Simulation summary

According to DFT (r2SCAN), tetragonal Sc$_{4}$Ir$_{3}$Pt (space group P4/mmm) has a total DOS at the Fermi energy calculated with SOC of 0.33 per eV per atom and an atomisation energy per atom including spin-orbit effects of 6.18 eV per atom.
At the DFT (r2SCAN) level, rhombohedral Sr$_{2}$Pd$_{15}$Au$_{2}$ (space group R-3m) shows a V/N of 17 Å³ per atom.
At the r2SCAN+rVV10 level, RaSrBiI (space group R3m) shows an I quadrupolar coupling constant C$_{Q}$ (absolute value) of 97.0 MHz and a highest-frequency I NQR line of 29.1 MHz.
At the hybrid DFT (HSE06) level, monoclinic MgZnV$_{2}$O$_{6}$ (space group Cm) shows a magnitude of the largest V magnetic moment within atomic spheres of 0.74 μ_B.
According to DFT (r2SCAN), cubic Tm$_{3}$Ni$_{6}$Si$_{2}$ (space group Im-3m) has a plasma energy ħω_p of 1.45 eV, a Fermi velocity v$_{F}$ (rms) of 2.32 ×10⁵ m/s and a product of electrical resistivity ρ and carrier mean free path λ of 57.5 ×10⁻¹⁶ Ω m².
At the hybrid DFT (HSE06) level, orthorhombic Rb$_{2}$PtRh$_{2}$S$_{4}$ (space group Fmmm) shows a computed lowest direct bandgap of 1.13 eV.
According to DFT (r2SCAN), trigonal Sr$_{6}$N$_{3}$BrF$_{2}$ (space group P-3m1) has a m$_{e}$* (∥ ab) of 0.39 mₑ and a conduction-band effective mass along c of 0.50 mₑ.
At the DFT (r2SCAN) level, AgSn5 (space group Cmmm) shows an electric field gradient V$_{zz}$ at Ag of 3.83 ×10²¹ V/m² and a η of the EFG at Ag of 0.31.
At the DFT (r2SCAN) level, kieserite (MgSO$_{4}$·H$_{2}$O) shows a band gap E$_{g}$ neglecting spin-orbit coupling (r2SCAN) of 6.45 eV.
According to DFT (r2SCAN), cubic ScRhPo (space group F-43m) has a V/N of 22 Å³ per atom.
At the r2SCAN+rVV10 level, triclinic NaP$_{15}$ (space group P-1) shows an electric field gradient V$_{zz}$ at Na of 1.00 ×10²¹ V/m², a η of the EFG at Na of 0.82, a Na quadrupolar coupling constant C$_{Q}$ (absolute value) of 2.50 MHz and a highest-frequency Na NQR line of 1.38 MHz.
At the DFT (r2SCAN) level, Ir2Sn3 (space group C2/c) shows an unscreened Drude plasma energy of 2.72 eV, a minimum unscreened ħω_p over polarizations of 2.45 eV, a lowest volume plasmon energy E$_{p}$ of 16.06 eV, a solar-weighted absorptance of an optically thick sample of 52 %, a fraction of daylight transmitted by a 10-nm-thick film of 25 % and a hyperbolic bandwidth of 0.00 eV.